Computed values

TPSS run on Nb4AlC3 (P63/mmc), Si substituting for C (site 1 of 2), 16.7% Si finished: electronic DOS in a window of about ±0.4 eV centered on the Fermi energy = 0.472 states/eV per atom
PBEsol run on Au₇Ag₂ (P-31m) (remark: without LO-TO splitting) finished: ω_max(Γ) = 151 1/cm
optPBE-vdW run on Mo₂IrRh (Pmm2), neutral antisite Rh on the Mo sublattice (site 1 of 2), pure-element reservoirs, 32-atom supercell (remark: doubtful: it includes the strain energy of another functional's geometry) finished: defect formation energy = -0.17 eV
PET-OMat-S (machine-learned potential) run on MgZrPdAg (F-43m), neutral antisite Ag on the Zr sublattice, pure-element reservoirs, 32-atom supercell finished: defect formation energy = 0.62 eV
LDA run on Pb₃TeO₄I₂ (010) surface (Amm2), 11.4-Å-thick slab finished: computed bandgap energy = 2.00 eV
r2SCAN run on LaRhPtAl₂ (100) surface (P4/nmm), 6.5-Å-thick slab (remark: doubtful) finished: electronic DOS in a window of about ±0.2 eV centered on the Fermi energy = 0.721 states/eV per atom
rMS-RPBEl run on ZrSnTe₄ (P2/m), atomically thin sheet, layer count 1 (remark: doubtful) finished: electronic DOS in a window of about ±0.2 eV centered on the Fermi energy = 0.292 states/eV per atom
HSE06 run on MgCu₆Zn₆ (10-11) surface (P6/mmm), 3.8-Å-thick slab finished: computed bandgap energy = 0.00 eV
HSE06 run on Pt₄CuSn (100) surface (C2/m), 4.4-Å-thick slab finished: electron work function = 5.17 eV
PBEsol run on RhPd, (0001)-oriented film, thickness ≈ 9 Å, indexed as {0001} in the underlying hexagonal cell, Li substituted for the outermost Pd finished: electron work function = 3.59 eV
LDA run on rock-salt AgCl, Cl-site Te, x_Te = 6.25% finished: computed largest eigenvalue gap in the neighborhood of the Fermi level = 0.568 eV, computed occupied-unoccupied gap = 0.000 eV; vs observed: undoped AgCl (rock-salt, Fm-3m): band gap = 3.2 eV (300 K, indirect)
HSE06+D3 run on Pt₃TeS₄Se (R3), atomically thin sheet, layer count 1 (remark: doubtful) finished: CBM depth below vacuum = 3.74 eV
HSE06 run on KCrS2 (P-3m1), (10-10) surface, 12.4 Å film finished: largest local magnetic moment (spin contribution) = 3.103 μ_B
PBEsol run on Co₂B₂O₅ (P-1), O-site N (site 5 of 5), sublattice concentration 1/20 (remark: doubtful: it relaxed to a cell whose proportions differ from the given one's by over 8%) finished: total magnetization of the cell = 23 μ_B, largest local magnetic moment (spin contribution) = 2.542 μ_B
rVV10 run on Hf₃V₂S₁₀ (C2/m), atomically thin sheet, layer count 1 finished: formation enthalpy = -1.28 eV per atom
HISS run on Cs2AgVS4 (Fddd), (010) surface, 10.5 Å film finished: computed direct band gap = 2.165 eV
rVV10 run on BaAlSiF (P4/nmm), neutral Ba vacancy, 32-site supercell finished: computed occupied-unoccupied gap = 0.000 eV
HISS run on Mg₂AgInSe₄ (010) surface (Cm), 10.6-Å-thick slab finished: computed bandgap energy = 2.29 eV
LDA run on Rh₃Ni (111) surface (Pm-3m), 6.4-Å-thick slab finished: total magnetic moment per atom = 0.36 Bohr magnetons per atom
SevenNet-0 (machine-learned potential) run on ordered In₀.₂₅Ga₀.₁₂₅Al₀.₆₂₅N (Cm), neutral N vacancy (site 6 of 8), pure-element reservoirs, 32-atom supercell finished: defect formation energy = 4.93 eV
HSE03 run on NiF₃, (11-20)-oriented film, thickness: approx. 10 Å finished: CBM depth below vacuum = 8.88 eV
LDA run on Ag₃Al₅ (P4mm), neutral Ag vacancy (site 3 of 3), 32-site supercell finished: electronic DOS in a window of about ±0.4 eV centered on the Fermi energy = 0.312 states/eV per atom
r2SCAN+SOC run on Au₂Ag₃ (10-11) surface (R-3m), 9.9-Å-thick slab finished: electronic DOS in a window of about ±0.2 eV centered on the Fermi energy = 0.301 states/eV per atom
PBEsol run on CuIn₂PSe₂ (100) surface (I-4m2), 6.2-Å-thick slab finished: electron work function = 4.57 eV